formula & system & functional & remark & result \\
\hline
ZrCl4 adsorbed on chlorinated monoclinic HfO2(-111), with 2.3 terminal Cl and 6.9 bridging Cl per nm² & coverage 0.76 per nm², intact & r²SCAN+rVV10 & - & Bader charge on the adsorbate (net, positive for electron loss) -0.03 e; change in vacuum level on adsorption 0.69 eV \\
Mo(NH)F2 adsorbed on Mo/N-terminated β-Mo2N(001) & - & rev-vdW-DF2 & - & Bader charge on the adsorbate (net) -0.80 e; ΔΦ (after minus before adsorption) at one adsorbate per 1.08 nm² 0.82 eV; wavenumber of the stiffest harmonic adsorbate mode 3410 cm^-1 \\
SiN(C(CH3)(NCH3))(CH3) adsorbed at the (111) facet of Ir & - & rev-vdW-DF2 & - & Bader charge on the adsorbate (net) 1.28 e; ΔΦ (after minus before adsorption) at one adsorbate per 1.03 nm² -2.10 eV; wavenumber of the stiffest harmonic adsorbate mode 3069 cm^-1 \\
SiHN(C(CH3)(NCH3))(CH3) adsorbed on Ru(10-11) & - & rev-vdW-DF2 & some starts fell apart, so it may be short-lived & Bader charge on the adsorbate (net) -0.14 e; ΔΦ (after minus before adsorption) at one adsorbate per 0.93 nm² -1.12 eV; wavenumber of the stiffest harmonic adsorbate mode 3032 cm^-1 \\
Mo(cyclo[CCHCHCHCHCH])(C6H6) adsorbed on Mo(110) precovered with 11.4 O per nm² & 1.75 nm² cell & rev-vdW-DF2 & the layer rearranges into a higher form than its reference, and a lower one may exist; the layer has a lower arrangement that the search missed & Bader charge on the adsorbate (net) 0.26 e; ΔWF on adsorption -1.33 eV; wavenumber of the stiffest harmonic adsorbate mode 3129 cm^-1 \\
CHC adsorbed on Si-terminated CoSi2(111) & - & rev-vdW-DF2 & - & Bader charge on the adsorbate (net) -1.48 e; ΔΦ (after minus before adsorption) at one adsorbate per 1.12 nm² -0.23 eV; wavenumber of the stiffest harmonic adsorbate mode 3008 cm^-1 \\
NH2 on pristine cubic (bixbyite) In2O3(111) & coverage 0.56 per nm², intact & r²SCAN+rVV10 & a self-trapped state could be lower; the gap nearly closes, so it's sensitive to the cell and method; a bond of the surface opens & Bader charge on the adsorbate (net, positive for electron loss) 0.20 e; change in vacuum level on adsorption -0.69 eV; absolute Hirshfeld spin moment of the adsorbate 0.00 μB \\
adsorbed Ni(PF3)4 on NiSi(111) (mixed Ni/Si termination, H precoverage 2.6 nm⁻²) & 1.54 nm² cell & rev-vdW-DF2 & - & Bader charge on the adsorbate (net) -0.09 e; ΔWF on adsorption -0.02 eV; wavenumber of the stiffest harmonic adsorbate mode 894 cm^-1 \\